{"formula": "La3NiAlS7", "sg": "P63", "xc": "r2SCAN", "density [g/cm³]": 4.43, "energy above competing phases [meV/atom]": -16, "cohesive energy [eV/atom]": 5.35}
{"formula": "Ti2SnN", "sg": "P63/mmc", "xc": "the RPA on formation and cohesion (on r2SCAN's orbitals)", "remark": "from hcp Ti and white Sn", "formation energy by the RPA [eV per atom]": -1.109}
{"formula": "monoclinic Ni5Ir intermetallic", "sg": "C2/m", "case": "(1 0 0) surface", "xc": "r2SCAN", "surface energy [J/m2]": 2.30}
{"formula": "triclinic rubidium pyroselenite (Rb2Se2O5)", "sg": "P1", "xc": "r2SCAN", "bulk modulus [GPa]": 11}
{"formula": "tetragonal mercury cadmium zinc telluride (Hg2Cd2ZnTe5)", "sg": "I-4m2", "xc": "r2SCAN+rVV10", "net moment [μB/atom]": 0.00}
{"formula": "SnTe5", "sg": "P2/m", "xc": "HSE06", "calculated band gap [eV]": 0.00}
{"formula": "Pb4Zr3TiO12", "sg": "Pm", "xc": "r2SCAN", "net moment [μB/atom]": 0.00}
{"formula": "orthorhombic zirconium sulfide (Zr2S)", "sg": "Pnnm", "case": "(2 1 0) surface", "xc": "r2SCAN", "surface energy [J/m2]": 1.51}
{"formula": "cubic magnesium manganese oxide (Mg6MnO8)", "sg": "Fm-3m", "xc": "r2SCAN", "density [g/cm³]": 3.73, "energy above competing phases [meV/atom]": -13, "cohesive energy [eV/atom]": 5.24}
{"formula": "(11-20)-oriented rhombohedral ordered ZnTe0.25Se0.75 surface", "sg": "R3m", "xc": "r2SCAN", "ionization energy [eV]": 5.67}
{"formula": "orthorhombic Cu4GaSn intermetallic", "sg": "Cmcm", "xc": "r2SCAN", "shear modulus [GPa]": 45, "Young's modulus [GPa]": 121}
{"formula": "Al5O6(BO3)", "sg": "Cmc21", "case": "(010) surface", "xc": "r2SCAN+rVV10", "ionization energy [eV]": 7.48}
{"formula": "(0 0 1)-oriented monoclinic BaSiP2 surface", "sg": "C2/c", "xc": "r2SCAN", "surface energy [J/m2]": 0.66}
{"formula": "Mg3N2", "sg": "Ia-3", "xc": "derived from DFT (r2SCAN)", "band gap of the r2SCAN run from which G0W0 starts [eV]": 2.22}
{"formula": "Y3ZnIn2", "sg": "P-3m1", "xc": "r2SCAN", "volume [Å³/atom]": 25.3}
{"formula": "monoclinic lithium thallium chloride (LiTlCl4)", "sg": "C2/m", "xc": "r2SCAN+rVV10", "shear modulus [GPa]": 10, "Young's modulus [GPa]": 25}